Calculated properties

Ta2Ga3 (P4/m), (100) surface, 9.5 Å film by GGA-PBEsol => density of states within about 0.2 eV of the Fermi level 0.475 states/eV per atom
orthorhombic WTiSi₄ (110) (#22), 4.0 Å film by GGA-PBEsol => density of states within about 0.2 eV of the Fermi level 0.519 states/eV per atom
rutile VO₂ (001) (#136), 7.1 Å film by GGA-PBE => density of states within about 0.2 eV of the Fermi level 0.452 states/eV per atom, spin polarisation near the Fermi level 95.23 %, largest spin moment on one atom 0.989 μB
fcc Ti by DFT-LDA => density of states within about 0.2 eV of the Fermi level 1.577 states/eV per atom, mean Fermi velocity 3.781 10⁵ m/s
monoclinic W₂NbSi₆ (110) (#12), 8.6 Å film by LDA (VWN) => density of states within about 0.2 eV of the Fermi level 0.442 states/eV per atom
monoclinic CoGe (100) (#12), 11.6 Å film by DFT-LDA (remark: doubtful: the average over energy may be far from the value at the Fermi level itself, and can even change the other way) => density of states within about 0.2 eV of the Fermi level 0.757 states/eV per atom
monoclinic Ge₄Si₃C (010) (#8), 7.5 Å film by DFT-LDA => density of states within about 0.2 eV of the Fermi level 0.126 states/eV per atom
orthorhombic ZnCuAgPt (110) (#25), 8.9 Å film by r²SCAN+D3(BJ)-ATM+SOC => density of states within about 0.2 eV of the Fermi level 0.344 states/eV per atom
monoclinic Ni₃VTe₈ (#12), 2D sheet, 1 layer by r²SCAN+rVV10 => density of states within about 0.2 eV of the Fermi level 0.398 states/eV per atom, spin polarisation near the Fermi level 36.50 %, largest spin moment on one atom 1.802 μB
orthorhombic ZrP₂ (010) (#62), 3.5 Å film by GGA-PBE => density of states within about 0.2 eV of the Fermi level 0.388 states/eV per atom
tetragonal BiY₂O₂ (100) (#139), 5.8 Å film by GGA-PBE (remark: doubtful) => density of states within about 0.2 eV of the Fermi level 0.272 states/eV per atom
AuCu3Sn4 (C2/m) by GGA-PBEsol => density of states within about 0.2 eV of the Fermi level 0.316 states/eV per atom
Ti2SiGe (C2/m), (100) surface, 4.4 Å film by DFT-LDA => density of states within about 0.2 eV of the Fermi level 0.541 states/eV per atom
orthorhombic NiMo₂B₂ (010), 9.0 Å film by GGA-PBEsol => density of states within about 0.2 eV of the Fermi level 0.468 states/eV per atom
MgPb3 (P-6m2), (11-20) surface, 5.3 Å film by GGA-PBE (remark: doubtful) => density of states within about 0.2 eV of the Fermi level 0.492 states/eV per atom
Ti3CN2 (C2/c), (010) surface, 4.5 Å film by GGA-PBE => density of states within about 0.2 eV of the Fermi level 0.424 states/eV per atom
CsCl-type RuSi (Pm-3m), (110) surface, 6.1 Å film by optB88-vdW => density of states within about 0.2 eV of the Fermi level 0.508 states/eV per atom
BiVC2 (P3m1), sheet, 2 layers by PBE+D3(BJ) => density of states within about 0.2 eV of the Fermi level 0.508 states/eV per atom
Pd (Fm-3m), (110) surface, 4.2 Å film by AM05 (remark: doubtful: the result may have an error that comes from the set-up or the analysis) => density of states within about 0.2 eV of the Fermi level 3.416 states/eV per atom
orthorhombic TiSi (010) (#65), 10.3 Å film by LDA (VWN) => density of states within about 0.2 eV of the Fermi level 0.747 states/eV per atom
orthorhombic Si₂CGe (100) (#31), 5.2 Å film by GGA-PBE => density of states within about 0.2 eV of the Fermi level 0.452 states/eV per atom
orthorhombic PtGe₂ (001) (#58), 7.3 Å film by DFT-LDA (remark: doubtful) => density of states within about 0.2 eV of the Fermi level 0.488 states/eV per atom
hcp Ni by GGA-PBEsol => density of states within about 0.2 eV of the Fermi level 1.965 states/eV per atom, spin polarisation near the Fermi level -83.29 %, largest spin moment on one atom 0.671 μB [expt.: Ni (fcc, Fm-3m): ordered moment 0.6 μB (for Ni, 0 K, neutron diffraction)]
tetragonal Fe₂LaGe₂ (#139) by GGA-PBEsol => density of states within about 0.2 eV of the Fermi level 0.816 states/eV per atom
rock-salt LaP (#225) by LDA+SOC (remark: doubtful) => density of states within about 0.2 eV of the Fermi level 0.115 states/eV per atom
trigonal WTaCO (#156) by GGA-PBE => density of states within about 0.2 eV of the Fermi level 0.808 states/eV per atom, mean Fermi velocity 1.977 10⁵ m/s
PdTe2, (10-10) film, about 10 Å thick, with S for the outermost Te by GGA-PBE => density of states within about 0.2 eV of the Fermi level 0.366 states/eV per atom
trigonal HfTe₂ (#164), 2D sheet, 2 layers by DFT-LDA => density of states within about 0.2 eV of the Fermi level 0.283 states/eV per atom
SrCu2Sb2 (P4/nmm), (100) surface, 9.0 Å film by GGA-PBEsol => density of states within about 0.2 eV of the Fermi level 0.410 states/eV per atom
PtIrGeSi (Pmn21), (100) surface, 7.2 Å film by GGA-PBE => density of states within about 0.2 eV of the Fermi level 0.480 states/eV per atom
LiC6 (P6/mmm), (10-10) surface, 7.5 Å film by rSCAN => density of states within about 0.2 eV of the Fermi level 0.268 states/eV per atom
orthorhombic Mo₂W (010) (#69), 11.1 Å film by GGA-PBE => density of states within about 0.2 eV of the Fermi level 0.762 states/eV per atom